First-principles data

1. gaseous Ir(acac), name: (acetylacetonato)iridium: CCSD(T)//ωB97X-D3(BJ) (remark: not checked against measurements; a ground state's spin is unsure; not a one-electron transition, so may not be a spectrum's first strong band) anion vertical detachment energy 1.56 eV
2. AlN(10-10) terminated by Al–NH$_{2}$ and N–H groups (one per surface Al and N, respectively), reaction N-AlCl2* + NH3 + NH3 → N-AlCl(NH2)* + NH3·HCl (co-reactant's ligand exchange; following N-H* + AlCl3 → N-AlCl2* + HCl; the grafted Al is bonded to one N and two NH2 of the surface), lateral cell size 0.93 nm²: r2SCAN+rVV10 zero-point correction to the activation barrier (from the adsorbed state) -0.02 eV, zero-point correction to the transition-state energy (relative to the separated reactants) 0.15 eV, zero-point correction to the co-adsorption energy of both molecules before reaction 0.17 eV
3. gaseous Rh(NH2)3, name: triamidorhodium: binary-encounter-Bethe (BEB) theory on G0W0 levels//ωB97X-D3(BJ) (remark: not checked against measurements) total electron-impact ionization cross section at 50 eV 15.6 Å², total electron-impact ionization cross section at 70 eV 16.4 Å², total electron-impact ionization cross section at 100 eV 16.0 Å², total electron-impact ionization cross section at 200 eV 12.9 Å², total electron-impact ionization cross section at 500 eV 7.73 Å², total electron-impact ionization cross section at 1000 eV 4.71 Å²
4. C [Fd-3m], S on C's site next to S on C's site, charge +1, spin 1/2, about C2h symmetry, nucleus: C with 4 C at 1.54 to 1.58 Å, 2.62 Å from the atom with the most spin, mean of 4 alike: PBEsol on HSE06 geometries isotropic ¹³C hyperfine coupling a 11.3 MHz, axial ¹³C hyperfine coupling b (A∥ = a + 2b) 0.51 MHz, net spin on the atom (in its Voronoi cell) 0.004 electrons
5. shorted capacitor of tetragonal (P4mm) BaTiO$_{3}$ (001) on SrO-ended SrRuO$_{3}$(001) and under Ag(001), thickness 17 cation planes, TiO$_{2}$ ending, SrRuO$_{3}$ (cubic perovskite) and Ag (fcc) strained to fit the film, abrupt monodomain, downward polarization: TASK on r2SCAN+rVV10 geometries (remark: not checked against measurements; sensitive to spin; carriers spilled into the film in r2SCAN+rVV10, so barriers and fields reflect a pinned band edge, not the interface) out-of-plane electric field in the film (negative if it opposes the polarization) 0.7 MV/cm
6. wurtzite GaN [P6$_{3}$mc, #186], Mo interstitial, charge +1, spin 1/2, about C3v symmetry, nucleus: Mo with 6 N at 2.25 to 2.36 Å and 6 Ga at 2.30 to 2.69 Å, part of the defect and with the most spin: HSE06 net spin on the atom (in its Voronoi cell) 0.775 electrons, net s spin on the atom (in its PAW sphere) 0.003 electrons, net p spin on the atom (in its PAW sphere) -0.001 electrons, net d spin on the atom (in its PAW sphere) 0.651 electrons
7. gaseous Pt(OH)(hfac), name: (hexafluoroacetylacetonato)(hydroxo)platinum: ωB97M-V//ωB97X-D3(BJ) (remark: not checked against measurements; spin-contaminated) anion vertical detachment energy 3.23 eV
8. protonolysis reaction NbH$_{3}$F$_{2}$(g) + H$_{2}$(g) → NbH$_{4}$F(g) + HF(g): r2SCAN-D4//ωB97X-D3(BJ) (remark: the same calculation in ωB97M-V missed its lab check on transition metals' reaction enthalpies) reaction enthalpy at 298 K 233.9 kJ/mol
9. SiO2 on Si(110), Si atom (bonded to 2 O at 1.60 to 1.61 Å, 1 Cl at 2.03 Å and 1 Si at 2.32 Å; bonded to the added Cl; 1.3 Å into the amorphous SiO2 from the interface) at a Si dangling bond (backed by two O and one Si) with added Cl (charge 0; 1.8 Å into the amorphous SiO2 from the interface) in a stack: r2SCAN ΔSCF on HSE06 geometries (remark: atoms' shifts narrowly missed their lab check; one small model of the interface; the frozen core made Si's shifts 12% too large in test molecules) core-level Si 2p binding-energy shift (relative to the same atom without the defect) 0.62 eV
10. zinc-blende InP [F-43m, #216], antisite P on the In sublattice paired with antisite P on the In sublattice, charge -2, C1 symmetry, local vibrational mode: the 2nd highest of 10 found about its light atoms: HSE06 at r2SCAN's lattice (remark: further local modes may be missing) harmonic wavenumber (64-site cell, one k-point) 477 cm-1
11. molecular N$_{2}$ at an interstitial site in a-InGaZnO$_{4}$ generated with a cooling rate of 3 K/ps, adjacent to a void, where the charge 0 state is an N$_{2}$ molecule with no metal bound to either N, Fermi energy at the conduction band edge, relative to gaseous N$_{2}$: HSE06 (remark: a learned potential made the glass; not checked against measurements; without dispersion; one site in one model; includes a lasting rearrangement of the glass) formation energy (charge 0) 1.48 eV
12. amorphous mixed oxide of indium, gallium and zinc in the atomic proportions 3:1:1, O atom (neighbours Zn at 1.84 Å (which has 4 O), In at 2.01 Å (5 O), In at 2.06 Å (5 O); 2.86 Å from the defect) at an O vacancy holding one H (charge +1; as H on metal; the missing O was bonded to 2 In, 1 Ga and 1 Zn; nearest metals Ga at 1.8 Å, Zn at 2.3 Å, In at 2.6 Å, In at 2.9 Å and In at 3.1 Å): LAK on r2SCAN geometries (remark: such values missed their lab check; a learned potential made the glass) quadrupole coupling C_Q of ¹⁷O 3.57 MHz, field-gradient asymmetry η 0.47